First-principles data

- YTiN [P3̄]: r²SCAN formation energy -1.30 eV/atom
- Ag2SeO3 [P21/c], no spin: r2SCAN+rVV10 formation energy -0.59 eV/atom; vs measured: Ag2SeO3 (P21/c): formation enthalpy = -363.44 kJ/mol (298.15 K, solution calorimetry)
- Pd3B2 [Pmn21], no spin: r²SCAN formation energy -0.20 eV/atom
- CdInBiTe [P2/m]: r2SCAN+rVV10 formation energy -0.19 eV/atom
- SrTaSO7 [P-1]: r²SCAN formation energy -2.46 eV/atom
- YMnCo₄ [F4̄3m]: revTPSS formation energy -0.06 eV/atom
- ZrRu₂O₇ [P2₁/c]: r2SCAN+rVV10 formation energy -1.85 eV/atom
- Cu₅FeSc₂Ga₄O₁₃ [P6̄m2]: r2SCAN+U formation energy -1.96 eV/atom
- Co₃MnSe₄ [P3̄m1]: r2SCAN+rVV10 formation energy -0.23 eV/atom
- InMo₃N₅ [Pmm2]: r²SCAN formation energy -0.40 eV/atom
- Cu₂SnTaTe₅ [P2]: r2SCAN+rVV10 formation energy -0.25 eV/atom
- Fe2Ni2Ir [P42/mnm]: r²SCAN formation energy -0.11 eV/atom
- CoSnF₇ [P2₁/c]: r2SCAN+U+rVV10 formation energy -2.41 eV/atom
- Ge₂MoO₇ [P2₁]: r2SCAN+rVV10 formation energy -1.94 eV/atom
- AgZn₃ScSe₅ [P3m1]: r2SCAN+rVV10 formation energy -0.92 eV/atom
- HgPt₂Se₃ [P3̄m1]: r²SCAN formation energy -0.43 eV/atom
- BeB₉O₁₃(OH)₃ [P1]: r²SCAN formation energy -2.33 eV/atom
- Hg₂Zn₃Te₅ [C2]: r2SCAN+rVV10 formation energy -0.38 eV/atom
- Bi₂InTe₃ [C2/m]: r2SCAN+rVV10 formation energy -0.19 eV/atom
- AgAu(OH)₂ [C2]: r2SCAN+rVV10 formation energy -0.50 eV/atom
- LaYNi₂Te₅ [C2]: r2SCAN+rVV10 formation energy -1.01 eV/atom
- Au₇Sn₂C [P3̄]: r²SCAN formation energy 0.24 eV/atom
- TiGeO₂ [P6₃/mmc]: r2SCAN+U formation energy -2.19 eV/atom
- Fe₂Al₃ [I4/mmm]: r²SCAN formation energy -0.20 eV/atom
- Mn₃C₂ [Cmcm]: r²SCAN formation energy 0.03 eV/atom
- Zr₂AlSb₂ [Pmm2], nonmagnetic calculation: r2SCAN+rVV10 formation energy -0.67 eV/atom
- MgAuInSe₂ [Pccm]: r2SCAN+rVV10 formation energy -0.59 eV/atom
- Sr₂ZnO₂(SeO₄) [P2₁]: r²SCAN formation energy -2.01 eV/atom
- Nb₁₃V₂O₁₅ [P4/mmm]: r²SCAN formation energy -2.21 eV/atom
- Sr₄Ti₃VN₈ [P4mm]: revTPSS formation energy -1.33 eV/atom
- Bi₄O₂(SO₄)S₃ [P1̄]: r2SCAN+rVV10 formation energy -1.09 eV/atom
- Fe₃Ru₄Ga [Im3̄m]: r²SCAN formation energy -0.08 eV/atom